DFT results

Within ωB97X-D3(BJ), an intermediate of the gas-phase ligand exchange Rh(Me-amd)(CO)2 + SiH3N(CH3)2 → Rh(N(CH3)2)(CO)2 + SiH3N(C(CH3)(NCH3))(CH3) (singlet, with both the old and the new bonds; Me-amd: N,N'-dimethylacetamidinate) is found to have an entropy change from the isolated reactants at 298 K and 1 bar of -232.2 J/(mol K) and a net Hirshfeld charge on the first reactant moiety of 0.22 e.
Se on O's site in β-Ga2O3 [C2/m] (charge +3, spin 1/2, on the O site with 3 Ga at a mean 1.91 Å, about C1 symmetry) was studied in HSE06 hybrid DFT (remark: this charge is never the stable one), where its total gallium spin population equals 0.03 electrons, its total oxygen spin population equals 0.39 electrons and its total selenium spin population equals 0.58 electrons.
The recoil ejection of HF from the surface of rearranged form of amorphous HfO2 with F, then modified (added HF: 5.0 per nm²) (kick along the outward normal to the group HF as a whole, which has 1 F-Hf bond to the surface and whose F lies 2.49 Å below the highest atom, 1.19 nm² cell at 0 K, one trajectory after a recoil of 1.587 eV) was studied in r²SCAN molecular dynamics (remark: may be off, as the trajectory didn't conserve energy well; a learned potential made the glass), where its displacement of the most displaced slab atom as the departing HF clears the surface equals 0.84 angstrom.
The reaction GaCH3(g) → GaCH3* (adsorption of a growth species) on In-adatom-stabilized clean InN(000-1)-(2×2) surface (periodic surface cell, 1.30 nm²) was studied in rev-vdW-DF2//r²SCAN+rVV10 (remark: not checked against measurements; a bond of the slab itself opens), where its E_ads (negative for exothermic adsorption) equals -3.67 eV.
Within RPBE on r²SCAN+rVV10 geometries, a zero-bias MIM junction of FE ZrO2(001) (Pca2_1) with Pt(110) on both sides (8 cation planes thick, fcc Pt strained to fit the film, abrupt single-domain model, polarization counted from cubic fluorite, polarized from bottom to top, with one O moved from the film's outermost layer into the electrode at the bottom interface, one per 80 Å², neutral cell) (remark: the same calculation in r2SCAN+rVV10 missed its lab check; the electrode is strained by up to 5.3%; an electrode reconstructed; the defect may be spread over several sites) is found to have a ΔE for O transfer (film → electrode) of 2.81 eV.
The reaction Si-O + HCl → Si-Cl + H-O of one molecule with one Si-O bond in borophosphosilicate glass (Si28B6P4O75, B:P:Si = 3:2:14) (mean from a sample of 3 typical bonds) was studied in rev-vdW-DF2 on r²SCAN+rVV10 geometries (remark: barely checked against measurements; the glass is a bond-switching model; probably about 0.2 eV too low, to judge by coupled cluster on molecules; at some sites the attacked bond doesn't fully break), where its TS energy (relative to the isolated molecule and bare glass) equals 1.59 eV and its activation barrier ΔE‡ referenced to the molecule's most stable precursor state at the bond equals 1.91 eV.
W5Si3 [I4/mcm] (W5Si3-type structure, in shear on (110) along [001], other stresses relaxed) was studied in r2SCAN meta-GGA, where its strain normal to the shear plane at 1.4% shear strain equals 0.0 %, its strain normal to the shear plane at 3.5% shear strain equals 0.1 %, its strain normal to the shear plane at 7% shear strain equals 0.3 %, its strain normal to the shear plane at 10.5% shear strain equals 0.7 %, its strain normal to the shear plane at 14% shear strain equals 1.3 % and its strain normal to the shear plane at 17.5% shear strain equals 2.2 %.
Within HSE06 ΔSCF on r²SCAN+rVV10 geometries, a surface Zn atom (bonded to 2 F and O, and to Cl of the adsorbate; 1.4 Å below the adsorbate-free surface's top heavy atom) beside intact adsorbed HfCl4 on wurtzite ZnO(10-10) bearing 11.9 F per nm² after fluorination (0.75 nm⁻² coverage) (remark: its lab check passed, but had no case like this; the surface is metastable, as it has a lower form; its calibration, in a metal, may not carry over; at best metastable, as a reacted form is lower; a bond of the surface opens) is found to have a Zn 2p3/2 binding energy (referenced to the vacuum level of the adsorbate-free surface, calibrated to one measured line) of 1029.40 eV.
Within TASK on r²SCAN geometries, CdTe (F-43m) with Na replacing 3.12% of the Cd atoms (4.5×10²⁰ cm⁻³) (neutral dopant repeated periodically, cell clamped at the dopant-free r2SCAN+rVV10 lattice, SO coupling ignored) (remark: not checked against measurements) is found to have an E_F depth below E_V (undoped host in the RBA, same hole density p) of 0.127 eV and a g(E_F) of the undoped host in the rigid-band model at equal hole concentration of 5.4e+21 per eV per cm³.
an isolated Ta adatom on Mo(211) was studied in DFT (PBEsol) (remark: the same calculation in r2SCAN+rVV10 missed its lab check on metal adatoms), where its adsorption energy referenced to the isolated gas-phase atom (negative if bound) equals -8.265 eV.
Within rev-vdW-DF2, CH3CHOH adsorbed on Rh(111) precovered with 9.9 F per nm² (1.01 nm² cell) (remark: this method missed its lab check on clean surfaces; includes a transfer of charge that depends on the cell, and is probably overstated) is found to have an E_f [CH4(g)/H2O(g)/H2(g) reference] of 0.04 eV.
the aqueous SiF3-OSiF3 + HF2⁻ reaction (Si–O cleavage, SiO2 cluster model) (explicit solvation by 3 further H2O, 1 mol dm⁻³ etchant, by an associative mechanism) was studied in ωB97M-V/SMD//B3LYP-D4 (remark: this method missed its lab check; the change with temperature is unreliable; rough, as its top isn't a saddle), where its Gibbs energy of activation at 80 °C taken as the largest increase from the reactants or any preceding minimum equals 31.1 kJ mol⁻¹ and its log10 of the Eyring rate constant per bond (s⁻¹) at 80 °C and 1 M etchant equals 8.3.
Within PBEsol on rescaled r²SCAN geometries, an unsupported (110) film with a thickness of 1.13 nm, made of CoSi2 [Fm-3m] (6 atomic planes, ordered array of 5 Cl adatoms per nm² on the upper surface, at 300 K, current flow in the [1-10] direction) (remark: not checked against measurements) is found to have a conductance per unit width in the ballistic limit (Fermi energy shifted by -0.2 eV) of 7.11 G₀/nm, a conductance per unit width in the ballistic limit (Fermi energy shifted by -0.1 eV) of 7.89 G₀/nm, a conductance per unit width in the ballistic limit (Fermi energy shifted by +0.1 eV) of 9.02 G₀/nm and a conductance per unit width in the ballistic limit (Fermi energy shifted by +0.2 eV) of 9.24 G₀/nm.
Within r²SCAN+rVV10, the reaction Ti(NMe2)4 → Ti(NMe2)3* + NMe2* (dissociative adsorption) on clean silver (111) surface (periodic surface cell, 1.15 nm²) (remark: this method missed its lab check on barriers) is found to have an activation energy from the adsorbed state of 1.24 eV, a transition state energy with respect to the isolated reactants of 0.01 eV, a reverse barrier of 0.49 eV and an overall kinetic barrier (largest cumulative energy climb between any state and a later one) of 1.24 eV.
An O atom (bonded to 3 In; 3.56 Å from the defect) at an O vacancy (charge 0; the missing O was bonded to 3 In and 1 Zn; nearest metals Zn at 1.6 Å, In at 2.0 Å, In at 2.0 Å, In at 2.9 Å and In at 3.1 Å) in amorphous In-Zn-O with In:Zn = 1:1 was studied in LAK on r²SCAN geometries (remark: such values missed their lab check; a learned potential made the glass), where its ¹⁷O NMR quadrupolar coupling parameter C_Q equals 5.23 MHz.
An Y-for-Ti substitution in anatase TiO2 (spin-1/2 center with charge 0 and roughly C_2v symmetry) was studied in r²SCAN on HSE06 geometries (remark: a lower, rearranged state exists), where its total oxygen spin population equals 1.05 electrons, its total titanium spin population equals -0.05 electrons and its total yttrium spin population equals 0.00 electrons.
V on Si's site in MoSi2 [I4/mmm] (rich limits set by the pure elements or spontaneous vacancies, ignoring other compounds) was studied in RPBE on r²SCAN geometries (remark: not checked against measurements; may not be converged with the cell's size), where its V impurity formation energy in the Mo-rich limit, referenced to bulk V equals 1.10 eV and its V impurity formation energy in the Si-rich limit, referenced to bulk V equals 1.79 eV.
The metal atom (of those within 4 Å) whose 1s level changes most at an O vacancy (charge +2) in a-InGaZnO4 model prepared by cooling at 270 K/ps was studied in HSE06 ΔSCF on r²SCAN geometries (remark: not checked against measurements; a learned potential made the glass; without the cell's charged background, about 0.2 eV higher per unit of positive charge; some sites include a lasting rearrangement of the glass), where its mean Zn 2p core-level binding-energy shift over 12 Zn sites (relative to the Zn mean in the defect-free film) equals 0.55 eV, its min. ΔBE(Zn 2p) (12 Zn sites, vs. mean Zn BE of the defect-free film) equals -0.33 eV, its Zn 2p BE shift vs. the defect-free film's Zn mean (highest of 12 sites occupied by Zn) equals 1.01 eV and its mean Zn 2p core-level binding-energy shift over the 7 sites bonded to 4 O (relative to the Zn mean in the defect-free film) equals 0.52 eV.
Within optB88-vdW//rev-vdW-DF2, SiH3Cl adsorbed on Si-terminated MnP-type RhSi(011) (axes b < a < c) precovered with 4.4 PF3 per nm² (1.58 nm² cell) (remark: the same calculation in rev-vdW-DF2 missed its lab check on clean surfaces; an adsorbed state may be short-lived; it binds differently on the clean surface) is found to have a change in E_ads with respect to the pristine surface (positive = less strongly bound) of 0.13 eV.
Within DD-r²SCAN, a Cu-for-Al substitution in α-Al2O3 (spin-polarized, total moment 2 μB at charge state 0 and 1 μB at charge state -1) (remark: such values missed their lab check) is found to have an energy released on relaxing charge state 0 from the equilibrium geometry of charge state -1 to its own of 1.25 eV, a Huang–Rhys factor in charge state 0, starting from the geometry of charge state -1 of 18, an effective phonon energy ħΩ in charge state 0, along the 0/-1 configuration coordinate of 59 meV, an energy released on relaxing charge state -1 from the equilibrium geometry of charge state 0 to its own of 1.33 eV, a Huang–Rhys factor in charge state -1, starting from the geometry of charge state 0 of 20 and an effective phonon energy ħΩ in charge state -1, along the 0/-1 configuration coordinate of 58 meV.
A Ga atom (bonded to 4 O at 1.80 to 1.91 Å) (the 3rd highest in coupling of 3 such) in amorphous In-Ga-O with In:Ga = 1:2 (defect-free, melt-quenched sample 7) was studied in r2SCAN meta-GGA (remark: such values missed their lab check; a learned potential made the glass; the sign means little, as η is near 1), where its ⁷¹Ga NMR quadrupolar coupling parameter C_Q equals -19.0 MHz and its asymmetry parameter η of the electric field gradient tensor equals 0.93.
An Ag-for-Ti substitution in tetragonal TiSrO3 [I4/mcm] (spin-polarized, total moment 1 μB at charge state 0 and 2 μB at charge state -1) was studied in HSE06 hybrid DFT (remark: one charge is never the lowest (negative U); depends on the cell's size; may include a distortion of the host itself; such energies were too low in their lab check), where its vertical optical emission energy, conduction band to defect, charge 0 before capture equals 1.27 eV and its vertical photoionization energy for hole emission from charge state 0 equals 2.08 eV.
Ge_3≡Ge• plus NH2 near the Ge(001) interface with GeO2 (0.8 Å from interface 1 on the Ge side) was studied in HSE06 hybrid DFT (remark: one site in one model; shallow levels aren't counted; a lower structure may be missing), where its single stable charge state over the full range of E_F in the Ge gap equals 0.00 e.
Within HSE06 hybrid DFT, an Al atom (bonded to 4 O at 1.75 to 1.84 Å; 3.0 Å from the defect's centre; 5.4 Å into the amorphous Al2O3 from the interface) at an O vacancy (charge +2; 5.2 Å into the amorphous Al2O3 from the interface) in a stack of amorphous Al2O3/amorphous SiO2 heterostructure (remark: one small model of the interface; includes a wider rearrangement of the stack) is found to have a q_Al (IAO, ground state) of 1.32 e.
An O atom (bonded to 1 In and 3 Zn; 3.93 Å from the defect) at interstitial H (charge +1; as a hydroxyl; nearest metals Zn at 2.2 Å, Zn at 2.3 Å, Zn at 2.4 Å, Zn at 2.5 Å and Zn at 2.6 Å) in amorphous In-Zn-O with In:Zn = 1:5 was studied in r2SCAN meta-GGA (remark: such values missed their lab check; a learned potential made the glass), where its ¹⁷O NMR quadrupolar coupling parameter C_Q equals 0.47 MHz and its asymmetry parameter η of the electric field gradient tensor equals 0.36.
Cl substituting for Si at the coincidence interface of B20 CoSi(001) with TiN(001) (on the highest-compression Si site, 1 solute per 0.77 nm², 4:9 surface-cell ratio, 0° in-plane rotation, TiN under -2.4% and -2.4% strain) was studied in r2SCAN meta-GGA (remark: not checked against measurements; an idealized interface, with no sites tried inside the TiN; r2SCAN probably overstates its magnetism; the host has moments that may be an artifact; the interface was relaxed in a higher electronic state), where its energy change on moving the solute from a substitutional site in bulk CoSi to the segregation site equals -0.24 eV.
P63mc ZnO containing 1.2×10²¹ cm⁻³ of P_Zn substitutional defects (2.78% of Zn sites) (periodic neutral doping, host r2SCAN lattice, single mirror plane at the site, without spin-orbit coupling) was studied in LAK on r²SCAN geometries (remark: not checked against measurements; another form is close in energy, and other methods may prefer it), where its E_F − E_C (undoped host with the same number of electrons in jellium) equals 1.185 eV.
Within rev-vdW-DF2, an adlayer of dmap on Ni/Si-terminated NiSi(010) (axes b < a < c) (1.73 nm² cell, dmap: 1-dimethylamino-2-propoxide) is found to have a work function for an areal density of 4.0 adsorbates per nm² of 2.95 eV and a mean Bader charge per adsorbate at 4.0 per nm² of -0.84 e.
Within HSE06 hybrid DFT, a vanadium-for-La substitution in A-La2O3 (spin-polarized, total moment 0 μB at charge state +2 and 1 μB at charge state +1) (remark: such barriers missed their lab check, and real ones can be far lower) is found to have a Marcus barrier for electron capture in charge state +2 of 0.31 eV.
The band of the bend of SiH bonded to three Si (8 modes per cell) at the reacting site after the step SiCl4(g) → SiCl3* + Cl* (at two bonded surface atoms (bare Si and bare Si)) on otherwise H-covered Si(110) (1.3 nm² cell) was studied in r²SCAN+rVV10 (remark: the product may have lower forms), where its harmonic wave number of the lowest-energy mode in the band equals 600 cm^-1 and its ω_harm (highest mode of the band) equals 663 cm^-1.
Within r2SCAN meta-GGA, a S-for-O substitution in ordered Hf0.5Zr0.5O2 [Pc] (on the O sublattice with 2 Hf and 2 Zr neighbours, average bond length 2.19 Å, total magnetization 1 μB for q = +5 and 0 μB for q = +4, in a metastable structure at q = +5) (remark: it has rearranged away from the named sites; one charge is never the lowest (negative U); an unsure charge correction; one charge would lose its carrier to a band; a lower structure may be missing; the host also self-traps holes; from an extrapolated curve; such barriers missed their lab check, and real ones can be far lower) is found to have an E_b (Marcus), hole capture, q = +4 of 0.49 eV.
Within r2SCAN meta-GGA, a Zn atom (bonded to 4 O at 1.90 to 2.29 Å) in amorphous Ga-Zn-O with Ga:Zn = 1:1 (defect-free, melt-quenched sample 3) (remark: such values missed their lab check; a learned potential made the glass) is found to have a nuclear quadrupole coupling constant C_Q of ⁶⁷Zn of 34.3 MHz and an asymmetry parameter η of the electric field gradient tensor of 0.37.